First-principles data

* ordered KIn1.5Ga0.5Br3 [C2/m]: r2SCAN+rVV10 electron effective mass 0.44 mₑ
* KLiMgCl4 [P21/m]: r2SCAN+rVV10 electron effective mass 0.45 mₑ